Relaxed structures from a DFT study of N2O adsorbed on Rh(111) precovered with 3.0 PF3 per nm²

They can include metastable forms and reference structures, such as a clean host or a free molecule. Learned potentials proposed many of the starting structures, and made any amorphous part.

A slab (F9N2OP3Rh64), relaxed in rev-vdW-DF2 with the first 32 atoms held:
79
Lattice="10.7803 0 0 -5.3901 9.336 0 0 0 22.5" pbc="T T F"
Rh 0 1.556 6
Rh 2.695 1.556 6
Rh 5.39 1.556 6
Rh 8.085 1.556 6
Rh -1.347 3.89 6
Rh 1.347 3.89 6
Rh 4.043 3.89 6
Rh 6.738 3.89 6
Rh -2.695 6.224 6
Rh 0 6.224 6
Rh 2.695 6.224 6
Rh 5.39 6.224 6
Rh -4.043 8.558 6
Rh -1.348 8.558 6
Rh 1.348 8.558 6
Rh 4.043 8.558 6
Rh 1.347 0.778 8.2
Rh 4.043 0.778 8.2
Rh 6.738 0.778 8.2
Rh 9.433 0.778 8.2
Rh 0 3.112 8.2
Rh 2.695 3.112 8.2
Rh 5.39 3.112 8.2
Rh 8.085 3.112 8.2
Rh -1.347 5.446 8.2
Rh 1.347 5.446 8.2
Rh 4.043 5.446 8.2
Rh 6.738 5.446 8.2
Rh -2.695 7.78 8.2
Rh 0 7.78 8.2
Rh 2.695 7.78 8.2
Rh 5.39 7.78 8.2
Rh 2.688 0.006 10.372
Rh 5.391 0.002 10.353
Rh 8.082 0.005 10.401
Rh 10.761 0 10.378
Rh 1.338 2.335 10.379
Rh 4.034 2.333 10.374
Rh 6.727 2.332 10.371
Rh 9.425 2.334 10.38
Rh -2.697 4.67 10.358
Rh -0.005 4.673 10.378
Rh 2.688 4.674 10.356
Rh 5.385 4.661 10.362
Rh -1.35 7.007 10.377
Rh 1.341 7.008 10.377
Rh 4.044 7.005 10.398
Rh 6.733 7.004 10.371
Rh -0.007 1.571 12.525
Rh 5.378 1.564 12.523
Rh -1.36 3.9 12.52
Rh 1.338 3.9 12.526
Rh 4.027 3.905 12.516
Rh 6.719 3.915 12.514
Rh -2.709 6.23 12.526
Rh 2.668 6.214 12.518
Rh -4.034 8.567 12.509
Rh -1.357 8.572 12.521
Rh 1.323 8.569 12.524
Rh 5.38 6.22 12.627
Rh 4.039 8.567 12.59
Rh 2.689 1.568 12.703
Rh 8.068 1.581 12.709
Rh -0.015 6.232 12.706
N 5.231 6.49 14.583
O 4.088 8.437 14.645
P 2.651 1.549 14.843
P 7.944 1.77 14.848
P -0.003 6.25 14.845
N 4.708 7.388 15.184
F 7.211 3.031 15.457
F 2.013 0.322 15.594
F 4.011 1.61 15.637
F 1.897 2.697 15.617
F -0.68 5.065 15.631
F 1.374 6.262 15.609
F -0.689 7.443 15.615
F 7.194 0.67 15.681
F 9.264 1.867 15.694

A slab (F9N2OP3Rh64), relaxed in rev-vdW-DF2 with the first 32 atoms held:
79
Lattice="10.7803 0 0 -5.3901 9.336 0 0 0 22.5" pbc="T T F"
Rh 0 1.556 6
Rh 2.695 1.556 6
Rh 5.39 1.556 6
Rh 8.085 1.556 6
Rh -1.347 3.89 6
Rh 1.347 3.89 6
Rh 4.043 3.89 6
Rh 6.738 3.89 6
Rh -2.695 6.224 6
Rh 0 6.224 6
Rh 2.695 6.224 6
Rh 5.39 6.224 6
Rh -4.043 8.558 6
Rh -1.348 8.558 6
Rh 1.348 8.558 6
Rh 4.043 8.558 6
Rh 1.347 0.778 8.2
Rh 4.043 0.778 8.2
Rh 6.738 0.778 8.2
Rh 9.433 0.778 8.2
Rh 0 3.112 8.2
Rh 2.695 3.112 8.2
Rh 5.39 3.112 8.2
Rh 8.085 3.112 8.2
Rh -1.347 5.446 8.2
Rh 1.347 5.446 8.2
Rh 4.043 5.446 8.2
Rh 6.738 5.446 8.2
Rh -2.695 7.78 8.2
Rh 0 7.78 8.2
Rh 2.695 7.78 8.2
Rh 5.39 7.78 8.2
Rh -5.384 9.332 10.346
Rh 2.695 0.01 10.373
Rh 5.382 0.015 10.352
Rh -1.332 2.327 10.386
Rh 1.329 2.317 10.417
Rh 4.025 2.344 10.37
Rh 6.727 2.355 10.37
Rh -0.005 4.667 10.384
Rh 2.688 4.665 10.362
Rh 5.384 4.693 10.417
Rh 8.077 4.66 10.376
Rh -4.034 7 10.35
Rh -1.349 6.998 10.375
Rh 1.333 6.996 10.368
Rh 4.037 6.999 10.36
Rh 2.687 9.335 10.372
Rh 5.383 1.56 12.515
Rh 8.043 1.565 12.511
Rh -1.357 3.877 12.53
Rh 1.335 3.884 12.531
Rh 4.012 3.919 12.529
Rh -2.667 6.207 12.514
Rh 2.661 6.21 12.523
Rh -3.97 8.531 12.536
Rh -1.35 8.565 12.521
Rh 1.307 8.575 12.515
Rh -0.042 1.534 12.637
Rh 3.921 8.585 12.552
Rh 2.702 1.557 12.711
Rh 6.713 3.914 12.701
Rh -0.002 6.224 12.71
Rh 5.356 6.255 12.66
N 5.464 7.975 13.844
N 4.68 8.823 14.549
O -0.259 0.747 14.572
P 6.708 4.002 14.842
P 0.078 6.241 14.849
P 2.818 1.486 14.857
F 4.228 1.678 15.543
F 2.401 0.187 15.635
F 5.367 4.308 15.609
F -0.178 4.905 15.64
F 7.607 5.078 15.568
F 1.415 6.666 15.567
F 2.018 2.54 15.705
F 7.159 2.744 15.672
F -0.906 7.172 15.652

A slab (F9N2OP3Rh64), relaxed in rev-vdW-DF2 with the first 32 atoms held:
79
Lattice="10.7803 0 0 -5.3901 9.336 0 0 0 22.5" pbc="T T F"
Rh 0 1.556 6
Rh 2.695 1.556 6
Rh 5.39 1.556 6
Rh 8.085 1.556 6
Rh -1.347 3.89 6
Rh 1.347 3.89 6
Rh 4.043 3.89 6
Rh 6.738 3.89 6
Rh -2.695 6.224 6
Rh 0 6.224 6
Rh 2.695 6.224 6
Rh 5.39 6.224 6
Rh -4.043 8.558 6
Rh -1.348 8.558 6
Rh 1.348 8.558 6
Rh 4.043 8.558 6
Rh 1.347 0.778 8.2
Rh 4.043 0.778 8.2
Rh 6.738 0.778 8.2
Rh 9.433 0.778 8.2
Rh 0 3.112 8.2
Rh 2.695 3.112 8.2
Rh 5.39 3.112 8.2
Rh 8.085 3.112 8.2
Rh -1.347 5.446 8.2
Rh 1.347 5.446 8.2
Rh 4.043 5.446 8.2
Rh 6.738 5.446 8.2
Rh -2.695 7.78 8.2
Rh 0 7.78 8.2
Rh 2.695 7.78 8.2
Rh 5.39 7.78 8.2
Rh 9.426 2.331 10.341
Rh 0.018 4.669 10.35
Rh -0.006 0.016 10.405
Rh 2.687 0.003 10.376
Rh 5.385 0.001 10.375
Rh 8.075 0 10.393
Rh 1.334 2.323 10.376
Rh 4.038 2.339 10.387
Rh 6.726 2.331 10.358
Rh 2.702 4.669 10.367
Rh 5.404 4.657 10.414
Rh 8.067 4.668 10.38
Rh -1.353 7.006 10.352
Rh 1.351 7.009 10.368
Rh 4.047 7.005 10.355
Rh 6.727 7.014 10.382
Rh 5.348 1.543 12.515
Rh 8.046 1.512 12.55
Rh 2.667 1.567 12.527
Rh 1.357 3.914 12.509
Rh -1.328 3.984 12.528
Rh -2.697 6.244 12.522
Rh -0.015 6.221 12.518
Rh 2.692 6.227 12.523
Rh 5.387 6.231 12.529
Rh 4.03 8.519 12.52
Rh -1.362 8.558 12.529
Rh 6.766 3.889 12.64
Rh -0.031 1.588 12.672
Rh 4.038 3.893 12.712
Rh 1.321 8.537 12.701
Rh -4.054 8.57 12.71
N 9.301 2.541 13.836
N 8.184 2.316 14.583
O 7.343 3.348 14.585
P 1.231 8.449 14.841
P -3.97 8.564 14.85
P 3.95 3.992 14.852
F 0.543 7.21 15.537
F 5.873 0.246 15.632
F 2.114 0.429 15.6
F 2.579 4.33 15.557
F 4.843 5.046 15.607
F -3.227 7.389 15.592
F 4.322 2.723 15.698
F 2.571 8.438 15.662
F 5.472 8.532 15.675

A slab (F9N2OP3Rh64), relaxed in rev-vdW-DF2 with the first 32 atoms held:
79
Lattice="10.7803 0 0 -5.3901 9.336 0 0 0 22.5" pbc="T T F"
Rh 0 1.556 6
Rh 2.695 1.556 6
Rh 5.39 1.556 6
Rh 8.085 1.556 6
Rh -1.347 3.89 6
Rh 1.347 3.89 6
Rh 4.043 3.89 6
Rh 6.738 3.89 6
Rh -2.695 6.224 6
Rh 0 6.224 6
Rh 2.695 6.224 6
Rh 5.39 6.224 6
Rh -4.043 8.558 6
Rh -1.348 8.558 6
Rh 1.348 8.558 6
Rh 4.043 8.558 6
Rh 1.347 0.778 8.2
Rh 4.043 0.778 8.2
Rh 6.738 0.778 8.2
Rh 9.433 0.778 8.2
Rh 0 3.112 8.2
Rh 2.695 3.112 8.2
Rh 5.39 3.112 8.2
Rh 8.085 3.112 8.2
Rh -1.347 5.446 8.2
Rh 1.347 5.446 8.2
Rh 4.043 5.446 8.2
Rh 6.738 5.446 8.2
Rh -2.695 7.78 8.2
Rh 0 7.78 8.2
Rh 2.695 7.78 8.2
Rh 5.39 7.78 8.2
Rh 2.691 0 10.363
Rh 1.346 2.333 10.372
Rh 4.035 2.329 10.379
Rh 6.729 2.333 10.357
Rh 9.429 2.336 10.372
Rh -2.693 4.676 10.382
Rh -0.013 4.668 10.373
Rh 2.684 4.675 10.358
Rh 5.391 4.674 10.371
Rh -1.356 7.002 10.357
Rh 1.345 7.009 10.375
Rh 4.044 7.001 10.373
Rh 6.729 6.99 10.381
Rh -5.388 9.334 10.371
Rh -0.014 9.327 10.392
Rh 2.69 9.33 10.38
Rh -0.015 1.55 12.52
Rh 5.386 1.578 12.518
Rh 8.075 1.558 12.519
Rh 1.348 3.905 12.517
Rh 4.033 3.888 12.512
Rh 6.721 3.87 12.524
Rh -2.698 6.202 12.524
Rh -0.001 6.215 12.514
Rh 2.676 6.216 12.523
Rh 4.051 8.572 12.526
Rh 2.68 1.601 12.59
Rh -1.361 8.546 12.594
Rh -4.048 8.575 12.577
Rh -1.355 3.878 12.71
Rh 5.366 6.219 12.713
Rh 1.34 8.564 12.697
N -2.709 8.477 14.175
O 2.666 1.325 14.628
P -1.288 3.857 14.849
P 1.308 8.607 14.838
P 5.236 6.121 14.851
N 2.711 0.081 15.017
F 3.869 5.725 15.535
F 5.951 0.441 15.582
F 8.536 2.885 15.64
F 0.057 3.481 15.576
F 6.162 5.11 15.63
F -1.603 5.178 15.644
F 0.669 7.401 15.624
F 2.669 8.686 15.63
F 5.538 7.403 15.709

A slab (F9N2OP3Rh64), relaxed in rev-vdW-DF2 with the first 32 atoms held:
79
Lattice="10.7803 0 0 -5.3901 9.336 0 0 0 22.5" pbc="T T F"
Rh 0 1.556 6
Rh 2.695 1.556 6
Rh 5.39 1.556 6
Rh 8.085 1.556 6
Rh -1.347 3.89 6
Rh 1.347 3.89 6
Rh 4.043 3.89 6
Rh 6.738 3.89 6
Rh -2.695 6.224 6
Rh 0 6.224 6
Rh 2.695 6.224 6
Rh 5.39 6.224 6
Rh -4.043 8.558 6
Rh -1.348 8.558 6
Rh 1.348 8.558 6
Rh 4.043 8.558 6
Rh 1.347 0.778 8.2
Rh 4.043 0.778 8.2
Rh 6.738 0.778 8.2
Rh 9.433 0.778 8.2
Rh 0 3.112 8.2
Rh 2.695 3.112 8.2
Rh 5.39 3.112 8.2
Rh 8.085 3.112 8.2
Rh -1.347 5.446 8.2
Rh 1.347 5.446 8.2
Rh 4.043 5.446 8.2
Rh 6.738 5.446 8.2
Rh -2.695 7.78 8.2
Rh 0 7.78 8.2
Rh 2.695 7.78 8.2
Rh 5.39 7.78 8.2
Rh -0.004 0.004 10.379
Rh 2.689 0.002 10.356
Rh 5.386 0.005 10.383
Rh 8.082 0.002 10.357
Rh 1.338 2.337 10.376
Rh 4.036 2.338 10.384
Rh 6.731 2.336 10.383
Rh 9.429 2.337 10.378
Rh -2.696 4.675 10.376
Rh -0.004 4.67 10.356
Rh 2.689 4.675 10.377
Rh 5.385 4.672 10.356
Rh -1.355 7.001 10.376
Rh 1.342 7.002 10.377
Rh 4.037 7.005 10.379
Rh 6.731 7.005 10.38
Rh 2.686 1.558 12.518
Rh 8.079 1.559 12.523
Rh -1.355 3.898 12.525
Rh 1.333 3.897 12.522
Rh 4.035 3.899 12.522
Rh 6.724 3.898 12.515
Rh -0.009 6.227 12.526
Rh 5.382 6.226 12.526
Rh -4.049 8.566 12.526
Rh -1.362 8.564 12.519
Rh 1.341 8.564 12.518
Rh 4.028 8.565 12.523
Rh -0.007 1.561 12.705
Rh 5.384 1.559 12.659
Rh -2.703 6.228 12.705
Rh 2.687 6.228 12.705
N 5.369 1.572 14.652
P -0.001 1.567 14.839
P -2.717 6.221 14.839
P 2.673 6.247 14.838
F 10.104 0.376 15.627
F 1.373 1.579 15.619
F -0.693 2.751 15.624
F 7.38 5.026 15.616
F 2.005 5.052 15.627
F -1.349 6.226 15.63
F 4.04 6.277 15.629
F -3.411 7.402 15.625
F 1.962 7.428 15.612
N 5.362 1.583 15.791
O 5.356 1.594 16.981

A slab (F9N2OP3Rh64), relaxed in rev-vdW-DF2 with the first 32 atoms held:
79
Lattice="10.7803 0 0 -5.3901 9.336 0 0 0 25" pbc="T T F"
Rh 0 1.556 6
Rh 2.695 1.556 6
Rh 5.39 1.556 6
Rh 8.085 1.556 6
Rh -1.347 3.89 6
Rh 1.347 3.89 6
Rh 4.043 3.89 6
Rh 6.738 3.89 6
Rh -2.695 6.224 6
Rh 0 6.224 6
Rh 2.695 6.224 6
Rh 5.39 6.224 6
Rh -4.043 8.558 6
Rh -1.348 8.558 6
Rh 1.348 8.558 6
Rh 4.043 8.558 6
Rh 1.347 0.778 8.2
Rh 4.043 0.778 8.2
Rh 6.738 0.778 8.2
Rh 9.433 0.778 8.2
Rh 0 3.112 8.2
Rh 2.695 3.112 8.2
Rh 5.39 3.112 8.2
Rh 8.085 3.112 8.2
Rh -1.347 5.446 8.2
Rh 1.347 5.446 8.2
Rh 4.043 5.446 8.2
Rh 6.738 5.446 8.2
Rh -2.695 7.78 8.2
Rh 0 7.78 8.2
Rh 2.695 7.78 8.2
Rh 5.39 7.78 8.2
Rh 0.005 0.008 10.363
Rh 2.696 0.006 10.38
Rh 5.376 0.004 10.381
Rh 8.07 0.009 10.365
Rh -1.352 2.341 10.361
Rh 1.349 2.344 10.381
Rh 4.039 2.336 10.361
Rh 6.728 2.344 10.381
Rh -0.006 4.671 10.383
Rh 2.688 4.662 10.38
Rh 5.386 4.664 10.381
Rh 8.08 4.67 10.383
Rh -4.041 7.001 10.362
Rh -1.351 7.006 10.382
Rh 1.339 7.002 10.36
Rh 4.038 6.994 10.362
Rh -0.021 1.548 12.526
Rh 8.087 1.543 12.527
Rh 2.687 1.563 12.528
Rh 5.378 1.563 12.525
Rh -1.357 3.888 12.528
Rh 4.033 3.893 12.528
Rh -2.713 6.234 12.524
Rh -0.003 6.233 12.528
Rh 2.692 6.245 12.525
Rh 5.37 6.247 12.527
Rh -4.073 8.564 12.528
Rh 1.36 8.562 12.526
Rh 4.035 8.562 12.524
Rh 1.339 3.895 12.706
Rh 6.731 3.893 12.707
Rh -1.354 8.562 12.707
P 1.323 3.91 14.844
P 6.717 3.905 14.847
P -1.371 8.566 14.846
F 2.896 0.025 15.617
F 1.254 2.542 15.629
F 6.585 2.543 15.626
F 2.544 4.533 15.623
F 7.952 4.488 15.628
F 0.175 4.659 15.619
F 5.588 4.697 15.61
F -1.502 7.204 15.625
F -0.129 9.14 15.629
O 9.342 1.984 17.162
N 9.911 0.96 17.374
N 5.066 9.321 17.576

A slab (F9N2OP3Rh64), relaxed in rev-vdW-DF2 with the first 32 atoms held:
79
Lattice="10.7803 0 0 -5.3901 9.336 0 0 0 25" pbc="T T F"
Rh 0 1.556 6
Rh 2.695 1.556 6
Rh 5.39 1.556 6
Rh 8.085 1.556 6
Rh -1.347 3.89 6
Rh 1.347 3.89 6
Rh 4.043 3.89 6
Rh 6.738 3.89 6
Rh -2.695 6.224 6
Rh 0 6.224 6
Rh 2.695 6.224 6
Rh 5.39 6.224 6
Rh -4.043 8.558 6
Rh -1.348 8.558 6
Rh 1.348 8.558 6
Rh 4.043 8.558 6
Rh 1.347 0.778 8.2
Rh 4.043 0.778 8.2
Rh 6.738 0.778 8.2
Rh 9.433 0.778 8.2
Rh 0 3.112 8.2
Rh 2.695 3.112 8.2
Rh 5.39 3.112 8.2
Rh 8.085 3.112 8.2
Rh -1.347 5.446 8.2
Rh 1.347 5.446 8.2
Rh 4.043 5.446 8.2
Rh 6.738 5.446 8.2
Rh -2.695 7.78 8.2
Rh 0 7.78 8.2
Rh 2.695 7.78 8.2
Rh 5.39 7.78 8.2
Rh -0.006 0.009 10.361
Rh 2.696 0.008 10.38
Rh 5.385 0.003 10.361
Rh 8.074 0.008 10.378
Rh 1.339 2.339 10.383
Rh 4.035 2.329 10.38
Rh 6.731 2.332 10.382
Rh 9.426 2.336 10.383
Rh -2.695 4.668 10.363
Rh -0.005 4.672 10.382
Rh 2.684 4.669 10.361
Rh 5.385 4.66 10.362
Rh -4.039 7.011 10.362
Rh -1.348 7.008 10.382
Rh 1.335 7.007 10.379
Rh 4.027 7.011 10.363
Rh -0.012 1.556 12.529
Rh 5.377 1.56 12.53
Rh -1.368 3.902 12.525
Rh 1.341 3.9 12.53
Rh 4.037 3.91 12.527
Rh 6.715 3.915 12.534
Rh -2.728 6.232 12.532
Rh 2.705 6.229 12.527
Rh 5.379 6.23 12.518
Rh 4.043 8.546 12.527
Rh -4.064 8.552 12.528
Rh -1.358 8.567 12.53
Rh 1.333 8.565 12.525
Rh 2.684 1.562 12.703
Rh 8.076 1.559 12.701
Rh -0.008 6.229 12.703
P 8.059 1.533 14.834
P 2.655 1.576 14.84
P 0.026 6.263 14.839
F 2.629 0.21 15.624
F 8.069 0.157 15.603
F 3.845 2.249 15.625
F 6.856 2.195 15.614
F 9.229 2.227 15.635
F 1.472 2.283 15.604
F -0.069 4.908 15.638
F 1.277 6.862 15.589
F -1.086 7.06 15.619
O 7.748 4.987 16.835
N 7.848 4.2 17.723
N 7.94 3.445 18.565
